AcCuSb2(1 0 1) surface (P4/nmm, tetragonal); r²SCAN+rVV10; work function Φ: 4.24 eV
TaRe2 (I4/mmm), (110) surface; r2SCAN; work function Φ: 4.78 eV
Zr4C3As(10-12) surface (P63/mmc, hexagonal); r2SCAN; work function Φ: 3.44 eV
HoPd2Si(2 0 1) surface (Pnma, orthorhombic); r2SCAN; work function Φ: 3.95 eV